DFT results

r2SCAN run on WTa [No. 12], (100)-oriented surface, terminated by WTa over WTa finished: WF = 4.03 eV
r2SCAN run on Sc5SbSe5 [No. 12], (001)-oriented surface, terminated by Sc over Se finished: WF = 2.72 eV
r2SCAN run on Al2GaAgSc4 [No. 166], (10-11)-oriented surface, terminated by half a plane of Al over Sc and Ag finished: WF = 3.49 eV
r2SCAN run on HgCu2GeTe2S2 [No. 42], (001)-oriented surface, terminated by half a plane of Cu over 2 Te finished: WF = 4.19 eV
r2SCAN run on PdMg6 [No. 63], (111)-oriented surface, terminated by Mg over Mg and Mg finished: WF = 3.77 eV
r2SCAN run on RhNbSi [No. 62], (001)-oriented surface, terminated by Nb over Si finished: WF = 4.03 eV
r2SCAN run on Ni2La3P2N3 [No. 139], (001)-oriented surface, terminated by N over La finished: WF = 1.97 eV
r2SCAN run on Cu3Ti2 [No. 129], (101)-oriented surface, terminated by TiCu over TiCu and 2 Cu finished: WF = 3.76 eV
r2SCAN run on BaRhIn3 [Cmmm], (110) surface, ending in In over Ba finished: WF = 3.42 eV
r2SCAN run on VSn2 [Fddd], (001) surface, ending in Sn over V finished: WF = 4.39 eV
r2SCAN run on Nb2ScO6 [No. 14], (100)-oriented surface, terminated by O over Nb finished: WF = 3.75 eV
r2SCAN run on Al10Fe2Ce [No. 63], (111)-oriented surface, terminated by 2 Al over 2 Al and CeAl finished: WF = 4.03 eV
r2SCAN run on Hf2Pd2InSb [I-42d], (100) surface, ending in half a plane of Pd over Hf2InSb finished: WF = 3.79 eV
r2SCAN+rVV10 run on inverse perovskite InLa3O, (110)-oriented surface, terminated by 2 La over LaInO finished: WF = 2.77 eV
r2SCAN run on TaZrO4 [No. 14], (11-1)-oriented surface, terminated by O over ZrTaO2 finished: WF = 3.58 eV
r2SCAN run on Be13Sr [No. 226], (100)-oriented surface, terminated by 2 Be over 2 Be and 5 Be finished: WF = 4.89 eV
r2SCAN run on ZnCaGe [No. 194], (0001)-oriented surface, terminated by Ca over ZnGe finished: WF = 3.16 eV
r2SCAN run on Rh2LaGe2 [No. 139], (001)-oriented surface, terminated by half a plane of La over Ge finished: WF = 2.11 eV
r2SCAN run on InScY14 [No. 123], (001)-oriented surface, terminated by 4 Y over Y2ScIn finished: WF = 3.13 eV
r2SCAN run on HfMo2 [Fd-3m], (111) surface, ending in half a plane of Hf over Mo finished: WF = 3.55 eV
r2SCAN run on Nb11Ta [No. 71], (100)-oriented surface, terminated by Nb11Ta over Nb11Ta finished: WF = 4.58 eV
r2SCAN run on Y3Pt [Pnma], (100) surface, ending in Y over Pt finished: WF = 3.25 eV
r2SCAN run on NiZr2As2 [No. 194], (0001)-oriented surface, terminated by half a plane of Zr over As finished: WF = 2.69 eV
r2SCAN run on CoLaSi3 [No. 107], (001)-oriented surface, terminated by Co over 2 Si finished: WF = 4.46 eV
r2SCAN run on V2Al5Ge5 [Cmcm], (021) surface, ending in half a plane of Ge over Al and Al finished: WF = 4.40 eV
r2SCAN run on SrSn4 [Cmcm], (010) surface, ending in half a plane of Sn over Sn finished: WF = 3.69 eV
r2SCAN run on MnTa5 [No. 123], (100)-oriented surface, terminated by 3 Ta over Ta2Mn finished: WF = 3.88 eV
r2SCAN run on NiScP [No. 62], (100)-oriented surface, terminated by Sc over Ni finished: WF = 2.56 eV
r2SCAN run on Y5Ge4 [No. 64], (100)-oriented surface, terminated by Ge over 2 Y finished: WF = 4.58 eV
r2SCAN run on ordered W0.5Mo0.5 [No. 227], (100)-oriented surface, terminated by half a plane of WMo over WMo finished: WF = 3.71 eV
r2SCAN run on PrMnB4 [Pbam], (100) surface, ending in B (out of PrMnB) over B, PrMn (out of PrMnB) and B finished: WF = 3.95 eV
r2SCAN+rVV10 run on Bi4Sc5Te [No. 87], (100)-oriented surface, terminated by ScTe over ScBi finished: WF = 3.42 eV